Simulation summary

Within DFT-PBEsol, AuBiTeSe (space group R3m) is found to have a formation energy per atom of -0.12 eV atom⁻¹.